Computed values

Task: estimate the hybrid DFT (HSE06) result for the (10-10) surface of CoPtCu4 in P-3m1 (9.0 Å film) (remark: doubtful: it includes the strain energy of another functional's geometry).
Answer: surface energy σ 1.54 J m-2

Task: estimate the DFT (LDA) result for a neutral selenium vacancy defect (site 2 of 3) in Hf2SSe3 in P3m1 (24-atom cell, from the pure elements) (remark: doubtful: it includes the strain energy of another functional's geometry).
Answer: ΔEf 3.81 eV

Task: estimate the DFT (r2SCAN) result for a neutral carbon vacancy defect (next to 6 Ti) in C5Ta2Ti3 in R-3m (40-atom cell, from the pure elements).
Answer: ΔEf 1.10 eV

Q: What does AM05 give for Ba6Au3AsP2 in Immm (remark: doubtful: it includes the strain energy of another functional's geometry)?
A: The formation energy is -0.96 eV per atom.

Task: estimate the hybrid DFT (HSE06) result for GdRu4Sn6 in I-42m (remark: doubtful: it includes the strain energy of another functional's geometry).
Answer: formation energy -0.42 eV per atom

Q: What does hybrid DFT (HSE06) give for Cd4S4Se3Zn3 in R3m?
A: The calculated largest eigenvalue gap in the neighborhood of the Fermi level is 1.733 eV and the calculated energy separation between the highest filled and lowest empty states is 1.733 eV.

Task: estimate the HISS result for the (110) surface of MgLa2Zn in P4/mmm (8.0 Å film).
Answer: calculated electronic band gap 0.00 eV

Q: What does PBEsol0 give for a bromine substitutional on fluorine in AgF6KZr in P312 (2.78% Br)?
A: The calculated largest eigenvalue gap in the neighborhood of the Fermi level is 5.545 eV and the calculated energy separation between the highest filled and lowest empty states is 5.545 eV.

Q: What does AM05 give for Li3AlCu12 in Im-3m (remark: doubtful: it includes the strain energy of another functional's geometry)?
A: The formation energy is -0.03 eV per atom.

Q: What does PET-MAD-S 1.6 (machine-learned potential) give for a (001) slab of NbPd8Ti2 in C2/m (6.0 Å film)?
A: The surface energy σ is 1.94 J m-2.

Q: What does DFT (r2SCAN) give for IrSrZn2 in R3m?
A: The a-axis lattice constant is 4.359 Å and the c-axis lattice parameter is 16.10 Å.

Task: estimate the DFT (LDA) result for a cadmium substitutional on indium (site 2 of 4) in AuInSn in Cm (1 in 12) (remark: doubtful: it includes the strain energy of another functional's geometry).
Answer: energy of substitution 0.06 eV

Q: What does PET-OMat-S (machine-learned potential) give for Cd4Mg2Se3Te3 in P1?
A: The bulk modulus B0 is 39 GPa.

Q: What does hybrid DFT (HSE06) give for a (10-10) slab of FePt3 in P63/mmc (9.5 Å film)?
A: The density of states N(E) averaged over approximately EF ± 0.2 eV is 0.369 states/eV per atom, the spin polarization near EF is -40.95 % and the largest local magnetic moment (spin contribution) is 3.808 Bohr magnetons.

Q: What does DFT (PBEsol) give for HfTi2Zn3 in P4/mmm?
A: The elastic stiffness coefficient c44 is 98.94 GPa and the Poisson's ratio νH in the Hill approximation is 0.318.

Q: What does DFT (r2SCAN) give for a (100) slab of Ba4I5P in C2/m (10.1 Å film)?
A: The ionisation energy is 4.80 eV.

Q: What does PET-MAD-S 1.6 (machine-learned potential) give for BeCMg in F-43m?
A: The volume is 9.9 A^3/atom.

Q: What does vdW-DF3-opt1 give for a (001) slab of C4Ti2V3 in C2/m (6.3 Å film) (remark: doubtful: it includes the strain energy of another functional's geometry)?
A: The surface energy σ is 2.55 J m-2.

Q: What does DFT (PBEsol) give for a chromium substitutional on silicon (site 2 of 2) in y-O7Si2Y2 (1 in 8) (remark: doubtful: two programs disagree under PBEsol)?
A: The largest local magnetic moment (spin contribution) is 1.510 Bohr magnetons.

Q: What does SG4 give for neutral interstitial tellurium in S4Sn3Te4Ti in C2/m (36-atom cell, from the pure elements) (remark: doubtful: it includes the strain energy of another functional's geometry)?
A: The ΔEf is 0.44 eV.

Q: What does DFT (PBEsol) give for Hf5TiCo4Li6 in Amm2?
A: The calculated electronic band gap is 0.00 eV.

Q: What does DFT (LDA) give for a fluorine substitutional on sulfur in AsCu3S4 in P-43m (1 in 16) (remark: doubtful: the average over energy may be far from the value at the Fermi level itself, and can even change the other way)?
A: The density of states N(E) averaged over approximately EF ± 0.4 eV is 0.358 states/eV per atom.

Task: estimate the DFT (r2SCAN) result for Cu2STe in P4mm.
Answer: density of states N(E) averaged over approximately EF ± 0.4 eV 0.586 states/eV per atom

Task: estimate the DFT (PBEsol) result for a neutral Ti-on-P antisite in ScTiP in P4/nmm (48-atom cell).
Answer: density of states N(E) averaged over approximately EF ± 0.4 eV 0.856 states/eV per atom

Task: estimate the HISS result for a neutral O vacancy (site 1 of 3) in KGaCr2O8 in C2/m (36-atom cell) (remark: doubtful: differences from other cells or methods may come from unequal k-meshes, smearings or other settings).
Answer: largest local magnetic moment (spin contribution) 1.545 Bohr magnetons

Q: What does DFT (PBEsol) give for OSi3Ti5 in P63/mcm?
A: The elastic stiffness coefficient c33 is 312.5 GPa, the elastic stiffness coefficient c44 is 128.4 GPa and the Poisson's ratio νH in the Hill approximation is 0.210.

Q: What does r2SCAN+D3(BJ) give for Mo3SSe4Te in Cm?
A: The hole effective mass (harmonic mean over directions) is 0.988 mₑ and the ΔH_mix relative to Mo3S2Se4 (Cm) and Mo3Te2Se4 (Cm) is 0.159 meV/atom.

Q: What does DD-r2SCANH give for a neodymium substitutional on lanthanum in CoH6La in R-3m (1 in 4)?
A: The total magnetic moment per cell is 3 Bohr magnetons.

Q: What does r2SCAN+D3(BJ) give for the (0001) surface of SnGe in P63/mmc (7.1 Å film, hydrogen-capped)?
A: The calculated Eg^dir is 0.415 eV.

Q: What does mBEEF give for Mn substituting for Sn in LiNbO3-type ZnSnO3 in R3c (1 in 8)?
A: The total magnetic moment per cell is 3 Bohr magnetons and the largest local magnetic moment (spin contribution) is 2.880 Bohr magnetons.

Task: estimate the DFT (r2SCAN) result for a zinc substitutional on aluminum in AlCu4Ge3Y2 in P-4m2 (1 in 4).
Answer: density of states N(E) averaged over approximately EF ± 0.4 eV 0.315 states/eV per atom

Q: What does DFT (r2SCAN) give for a (110) slab of MgO3Zn2 in C2221 (8.6 Å film)?
A: The CBM depth below vacuum is 4.46 eV.